First-principles data

C<sub>6</sub>Si<sub>5</sub>Ti (space group P3m1), neutral Si vacancy (V<sub>Si</sub>) (site 2 of 5), 48-atom simulation cell, with respect to the elemental phases by DFT (r2SCAN) (remark: doubtful: it includes the strain energy of another functional's geometry) -> ΔE<sub>f</sub> 6.92 eV
N<sub>6</sub>Sc<sub>5</sub>Y (010) surface (space group Cmmm), 13.6 Å slab by PET-MAD-S 1.6 (machine-learned potential) -> surface energy 1.60 J m-2
CdMg<sub>2</sub>O<sub>4</sub>Zn (11-20) surface (space group R-3m), 4.6 Å slab by DFT-PBEsol -> surface energy 1.82 J m-2
LuN<sub>2</sub>Y (110) surface (space group P4/mmm), 7.1 Å slab by PET-OMat-S (machine-learned potential) -> surface energy 1.09 J m-2
CsCl-type MnPd, neutral Pd vacancy (V<sub>Pd</sub>), supercell of 32 atoms by DFT-PBE -> mean outward displacement of first-shell atoms from the defect site -0.106 Å, maximum displacement of a host atom from its unrelaxed position 0.106 Å
O<sub>4</sub>TaV (space group I4<sub>1</sub>md) by DFT-PBE -> near-Fermi-level density of states (DOS, window half-width ≈ 0.4 eV) 0.308 states/eV per atom, spin polarization near the Fermi level 98.66 %, largest atomic spin magnetic moment 2.017 μ_B
LaAg2 (space group Imma), (110) surface, 10.0 Å film by r2SCAN+SOC -> calculated bandgap 0.00 eV
PbF<sub>4</sub> (lead tetrafluoride) (space group I4/mmm), 2D sheet, 2L by PBE+D3 -> electron effective mass 0.87 m₀
Al<sub>4</sub>CuRh (space group I422), neutral Al-on-Cu antisite defect (Al<sub>Cu</sub>), 24-atom simulation cell, with respect to the elemental phases by SevenNet-0 (machine-learned potential) -> ΔE<sub>f</sub> 0.39 eV
AlCoCu (110) surface (space group F-43m), 9.8 Å slab by DFT-PBEsol (remark: doubtful: the cells may differ in a second way, such as a distortion that only some of them made, so their differences needn't come from the stated change) -> near-Fermi-level density of states (DOS, window half-width ≈ 0.2 eV) 1.053 states/eV per atom, spin polarization near the Fermi level -44.26 %, largest atomic spin magnetic moment 1.306 μ_B
C15 TaCo2 (space group Fd-3m) by DFT-PBE -> near-Fermi-level density of states (DOS, window half-width ≈ 0.4 eV) 1.450 states/eV per atom, spin polarization near the Fermi level -12.54 %, largest atomic spin magnetic moment 0.342 μ_B
δ-hafnium nitride (001) surface, 9.1 Å slab by DFT-PBE -> surface energy 1.52 J m-2
Ta2O5 (space group Cmmm), (010) surface, 13.0 Å film by HSE03 -> conduction band minimum below the vacuum level 4.38 eV [measured: Ta2O5 (phase not stated): electron affinity 3.3 eV]
Ti (space group Fm-3m), neutral N interstitial, 27-atom cell by DFT-PBE -> near-Fermi-level density of states (DOS, window half-width ≈ 0.4 eV) 1.557 states/eV per atom
GeSc<sub>2</sub>Se<sub>2</sub>Te<sub>2</sub> (010) surface (space group Imm2), 8.5 Å slab by DFT-PBEsol -> conduction band minimum below the vacuum level 4.24 eV
Al<sub>6</sub>CuNi<sub>2</sub>Pt (space group P3m1) by PET-OMat-S (machine-learned potential) (remark: without LO-TO splitting) -> highest optical phonon frequency at Γ 370 1/cm
Al<sub>4</sub>Cu (010) surface (space group Immm), 7.7 Å slab by rSCAN -> work function 4.58 eV
α-cesium lead iodide by rSCAN -> direction-averaged hole mass m<sub>h</sub> (harmonic mean) 0.148 m₀
GeSn (10-10) surface (space group P6<sub>3</sub>/mmc), 7.1 Å slab by DFT (r2SCAN) -> work function 4.48 eV
CoNi<sub>6</sub> (space group C2/m) by vdW-DF -> near-Fermi-level density of states (DOS, window half-width ≈ 0.2 eV) 1.306 states/eV per atom, spin polarization near the Fermi level -76.27 %, largest atomic spin magnetic moment 1.650 μ_B
GeO<sub>6</sub>Si<sub>2</sub> (space group C2), neutral Si self-interstitial (Si<sub>i</sub>), supercell of 36 atoms by HSE06@PBE -> calculated energy gap between occupied and unoccupied states 2.958 eV
GeSiO4 (space group Pmn21), (100) surface, 4.2 Å film by DFT-PBE -> calculated bandgap 0.33 eV
Ti4InAlC2 (space group P-6m2), neutral Ti vacancy (site 2 of 2), 32-atom cell by DFT-PBEsol -> near-Fermi-level density of states (DOS, window half-width ≈ 0.4 eV) 0.532 states/eV per atom
Se<sub>3</sub>TeW<sub>2</sub> (space group P3m1), Cr substitutional on W (Cr<sub>W</sub>) (next to 6 Se), on 1 of 8 sublattice sites by rev-vdW-DF2 (remark: doubtful) -> a 3.352 Å, c 13.29 Å, doped-site bond distance d<sub>avg</sub>, averaged over the 6 nearest neighbours 2.483 Å, atomic volume change ΔΩ/Ω<sub>0</sub> -0.852 %
LiRuGa2 (space group Fm-3m), (110) surface, 10.7 Å film by DFT-PBE -> near-Fermi-level density of states (DOS, window half-width ≈ 0.2 eV) 0.455 states/eV per atom
Si (silicon), (001) surface, 6.8-Å-thick slab passivated with hydrogen by DFT-PBEsol -> E<sub>vac</sub> − E<sub>VBM</sub> 5.24 eV
Bi<sub>3</sub>Rb<sub>2</sub> (space group Fmmm) by DFT-PBE -> a 9.099 Å, unit-cell parameter b 11.87 Å, c 16.52 Å
Sn3C2Ge (space group P3m1) by DFT-PBEsol -> a 3.753 Å, c 9.626 Å, density 6.403 g/cm³, avg. NN distance r<sub>NN</sub> 2.261 Å, minimum distance between any two atoms 2.189 Å
AsLaTe (010) surface (space group Pnma), 8.3 Å slab by HSE06@PBE -> E<sub>vac</sub> − E<sub>VBM</sub> 4.36 eV
Ge<sub>2</sub>O<sub>6</sub>Sn (space group C2/c) by revTPSS -> volume 13.3 Å³ per atom
AlGaO<sub>3</sub>, 2D sheet by r2SCAN+rVV10 (remark: doubtful) -> conduction band minimum below the vacuum level 6.95 eV
S<sub>4</sub>TeZn<sub>5</sub> (space group I-4m2) by DFT-PBE (remark: doubtful: it includes the strain energy of another functional's geometry) -> enthalpy of formation -0.72 eV per atom